{"formula": "YMg2Cu9", "sg": "P63/mmc", "case": "r2SCAN structure", "xc": "PBEsol + Boltzmann transport with a constant mean free path", "remark": "the same calculation in r2SCAN missed its lab check; so anisotropic that a polycrystal's value can lie far from the mean", "ordinary weak-field Hall coefficient at 295 K (negative if electron-like) (field along a) [×10⁻¹⁰ m³/C]": 2.21, "ordinary weak-field Hall coefficient at 295 K (negative if electron-like) (field along c) [×10⁻¹⁰ m³/C]": -1.91, "ordinary weak-field Hall coefficient at 295 K (negative if electron-like) (averaged over directions) [×10⁻¹⁰ m³/C]": 0.840}
{"formula": "LuPdGe", "sg": "Imm2", "case": "r2SCAN structure, axes a < c < b", "xc": "PBEsol + Boltzmann transport with a constant mean free path", "remark": "the same calculation in r2SCAN missed its lab check; so anisotropic that a polycrystal's value can lie far from the mean", "ordinary weak-field Hall coefficient at 295 K (negative if electron-like) (field along a) [×10⁻¹⁰ m³/C]": 1.57, "ordinary weak-field Hall coefficient at 295 K (negative if electron-like) (field along b) [×10⁻¹⁰ m³/C]": 6.12, "ordinary weak-field Hall coefficient at 295 K (negative if electron-like) (field along c) [×10⁻¹⁰ m³/C]": 4.24, "ordinary weak-field Hall coefficient at 295 K (negative if electron-like) (averaged over directions) [×10⁻¹⁰ m³/C]": 3.98}
{"formula": "Mg3Pt", "sg": "P63cm", "case": "r2SCAN structure", "xc": "HSE06 + Boltzmann transport with a constant mean free path", "remark": "the same calculation in r2SCAN missed its lab check; may not be converged", "ordinary weak-field Hall coefficient at 295 K (negative if electron-like) (field along a) [×10⁻¹⁰ m³/C]": 0.835, "ordinary weak-field Hall coefficient at 295 K (negative if electron-like) (field along c) [×10⁻¹⁰ m³/C]": -0.223, "ordinary weak-field Hall coefficient at 295 K (negative if electron-like) (averaged over directions) [×10⁻¹⁰ m³/C]": 0.482}